Computed values

Ag3Te2 (space group P4mm) was studied in DFT (r2SCAN), where its phonon resistivity ρ_ph perpendicular to c at T = 300 K equals 35.48 μΩ·cm, its c-axis resistivity due to electron-phonon scattering at 300 K equals 53.26 μΩ·cm, its electron-phonon coupling constant λ equals 0.308 and its 300 K electron mean free path equals 6.297 nm.
Rh (space group P63/mmc) (-2% biaxial strain in the (0001) plane) was studied in DFT (r2SCAN), where its phonon resistivity ρ_ph perpendicular to c at T = 300 K equals 7.018 μΩ·cm, its c-axis resistivity due to electron-phonon scattering at 300 K equals 6.330 μΩ·cm, its electron-phonon coupling constant λ equals 0.422 and its 300 K electron mean free path equals 6.490 nm. Experimentally, unstrained Rh (Fm-3m) has a resistivity of 4.51 μΩ cm (293 K, cold worked) and an electron–phonon coupling constant of 0.27 (empirical, from tunnelling, Tc and specific heat). Experimentally, unstrained Rh (fcc, Fm-3m) has a resistivity of 4.51 μΩ cm (293 K).
Al3 Pt1 Si2 Zr3 (space group P-62m) was studied in DFT (PBEsol) (remark: doubtful), where its phonon resistivity ρ_ph perpendicular to c at T = 300 K equals 164.1 μΩ·cm, its c-axis resistivity due to electron-phonon scattering at 300 K equals 274.5 μΩ·cm, its electron-phonon coupling constant λ equals 1.640 and its 300 K electron mean free path equals 1.280 nm.
Within DFT (r2SCAN), Zr4AuInN2 (space group P-6m2) is found to have a phonon resistivity ρ_ph perpendicular to c at T = 300 K of 31.93 μΩ·cm, a c-axis resistivity due to electron-phonon scattering at 300 K of 91.82 μΩ·cm, an electron-phonon coupling constant λ of 0.454 and a 300 K electron mean free path of 5.418 nm.
LuAlSi2 (space group P-3m1) was studied in DFT (r2SCAN), where its phonon resistivity ρ_ph perpendicular to c at T = 300 K equals 17.53 μΩ·cm, its c-axis resistivity due to electron-phonon scattering at 300 K equals 81.47 μΩ·cm, its electron-phonon coupling constant λ equals 0.391 and its 300 K electron mean free path equals 9.562 nm.
B2 Ba1 C1 Pt2 (space group I4/mmm) was studied in DFT (r2SCAN), where its phonon resistivity ρ_ph perpendicular to c at T = 300 K equals 18.51 μΩ·cm, its c-axis resistivity due to electron-phonon scattering at 300 K equals 20.08 μΩ·cm, its electron-phonon coupling constant λ equals 0.234 and its 300 K electron mean free path equals 16.43 nm.
Within DFT (r2SCAN), AuNiSb2 (space group P-3m1) is found to have a phonon resistivity ρ_ph perpendicular to c at T = 300 K of 11.35 μΩ·cm, a c-axis resistivity due to electron-phonon scattering at 300 K of 18.37 μΩ·cm, an electron-phonon coupling constant λ of 0.383 and a 300 K electron mean free path of 9.753 nm.
Within DFT (r2SCAN), Al2 N2 Nb1 Ti3 (space group P3m1) is found to have a phonon resistivity ρ_ph perpendicular to c at T = 300 K of 20.49 μΩ·cm, a c-axis resistivity due to electron-phonon scattering at 300 K of 73.87 μΩ·cm, an electron-phonon coupling constant λ of 0.328 and a 300 K electron mean free path of 6.083 nm.
Within DFT (r2SCAN), Au1 Ca1 Zn2 (space group R3m) is found to have a phonon resistivity ρ_ph perpendicular to c at T = 300 K of 20.70 μΩ·cm, a c-axis resistivity due to electron-phonon scattering at 300 K of 68.61 μΩ·cm, an electron-phonon coupling constant λ of 1.047 and a 300 K electron mean free path of 4.201 nm.
Cu1 Ge1 Sr2 (space group R3m) was studied in DFT (r2SCAN), where its phonon resistivity ρ_ph perpendicular to c at T = 300 K equals 32.72 μΩ·cm, its c-axis resistivity due to electron-phonon scattering at 300 K equals 680.0 μΩ·cm, its electron-phonon coupling constant λ equals 0.365 and its 300 K electron mean free path equals 5.965 nm.
Within DFT (r2SCAN), Al3 Co1 Sc3 Sn2 (space group P-62m) is found to have a phonon resistivity ρ_ph perpendicular to c at T = 300 K of 25.67 μΩ·cm, a c-axis resistivity due to electron-phonon scattering at 300 K of 32.00 μΩ·cm, an electron-phonon coupling constant λ of 0.211 and a 300 K electron mean free path of 9.729 nm.
Within DFT (r2SCAN), Au4 Zn1 (space group I4/mmm) is found to have a phonon resistivity ρ_ph perpendicular to c at T = 300 K of 6.361 μΩ·cm, a c-axis resistivity due to electron-phonon scattering at 300 K of 7.409 μΩ·cm, an electron-phonon coupling constant λ of 0.389 and a 300 K electron mean free path of 14.76 nm.
Sr2Y (space group I4/mmm) was studied in DFT (PBEsol), where its phonon resistivity ρ_ph perpendicular to c at T = 300 K equals 100.1 μΩ·cm, its c-axis resistivity due to electron-phonon scattering at 300 K equals 218.2 μΩ·cm, its electron-phonon coupling constant λ equals 0.590 and its 300 K electron mean free path equals 2.004 nm.
Al3 Ba1 Si1 (space group I4mm) (keeping the BaGa3Si lattice) was studied in DFT (r2SCAN), where its phonon resistivity ρ_ph perpendicular to c at T = 300 K equals 13.74 μΩ·cm, its c-axis resistivity due to electron-phonon scattering at 300 K equals 60.17 μΩ·cm, its electron-phonon coupling constant λ equals 0.310 and its 300 K electron mean free path equals 12.09 nm.
Within DFT (PBEsol), Ba1 Y1 (space group P-3m1) is found to have a phonon resistivity ρ_ph perpendicular to c at T = 300 K of 102.3 μΩ·cm, a c-axis resistivity due to electron-phonon scattering at 300 K of 101.2 μΩ·cm, an electron-phonon coupling constant λ of 0.645 and a 300 K electron mean free path of 2.631 nm.
Au5 Mg1 Sr1 (space group I-4m2) was studied in DFT (r2SCAN), where its phonon resistivity ρ_ph perpendicular to c at T = 300 K equals 21.09 μΩ·cm, its c-axis resistivity due to electron-phonon scattering at 300 K equals 27.67 μΩ·cm, its electron-phonon coupling constant λ equals 0.477 and its 300 K electron mean free path equals 7.823 nm.
Within DFT (r2SCAN), V3Ag4 (space group P6/mmm) (on the lattice of V3Pd4) is found to have a phonon resistivity ρ_ph perpendicular to c at T = 300 K of 39.53 μΩ·cm, a c-axis resistivity due to electron-phonon scattering at 300 K of 72.68 μΩ·cm, an electron-phonon coupling constant λ of 0.679 and a 300 K electron mean free path of 2.747 nm.
Within DFT (PBEsol), Ca1 Mg1 Si1 (space group P6_3mc) (remark: doubtful) is found to have a phonon resistivity ρ_ph perpendicular to c at T = 300 K of 45.44 μΩ·cm, a c-axis resistivity due to electron-phonon scattering at 300 K of 78.06 μΩ·cm, an electron-phonon coupling constant λ of 0.122 and a 300 K electron mean free path of 19.71 nm.
Within DFT (r2SCAN), Al2 Sr1 Zn2 (space group I4/mmm) (keeping the LaZn2Al2 lattice) is found to have a phonon resistivity ρ_ph perpendicular to c at T = 300 K of 8.588 μΩ·cm, a c-axis resistivity due to electron-phonon scattering at 300 K of 10.49 μΩ·cm, an electron-phonon coupling constant λ of 0.307 and a 300 K electron mean free path of 14.63 nm.
Hf2 Mg1 N1 Sc1 (space group P4/mmm) was studied in DFT (r2SCAN), where its phonon resistivity ρ_ph perpendicular to c at T = 300 K equals 27.66 μΩ·cm, its c-axis resistivity due to electron-phonon scattering at 300 K equals 20.86 μΩ·cm, its electron-phonon coupling constant λ equals 0.353 and its 300 K electron mean free path equals 6.368 nm.
Within DFT (PBEsol), Pt5CdP (space group P4/mmm) is found to have a phonon resistivity ρ_ph perpendicular to c at T = 300 K of 14.68 μΩ·cm, a c-axis resistivity due to electron-phonon scattering at 300 K of 16.68 μΩ·cm, an electron-phonon coupling constant λ of 0.248 and a 300 K electron mean free path of 12.20 nm.
Mg3Ca (space group I4/mmm) was studied in DFT (PBEsol), where its phonon resistivity ρ_ph perpendicular to c at T = 300 K equals 10.19 μΩ·cm, its c-axis resistivity due to electron-phonon scattering at 300 K equals 13.66 μΩ·cm, its electron-phonon coupling constant λ equals 0.314 and its 300 K electron mean free path equals 10.99 nm.
Al1 Si1 Ta4 (space group I422) was studied in DFT (r2SCAN), where its phonon resistivity ρ_ph perpendicular to c at T = 300 K equals 64.86 μΩ·cm, its c-axis resistivity due to electron-phonon scattering at 300 K equals 25.93 μΩ·cm, its electron-phonon coupling constant λ equals 0.540 and its 300 K electron mean free path equals 3.415 nm.
Within DFT (r2SCAN), Ga1 La1 Pt2 (space group R-3m) is found to have a phonon resistivity ρ_ph perpendicular to c at T = 300 K of 17.19 μΩ·cm, a c-axis resistivity due to electron-phonon scattering at 300 K of 40.16 μΩ·cm, an electron-phonon coupling constant λ of 0.574 and a 300 K electron mean free path of 6.057 nm.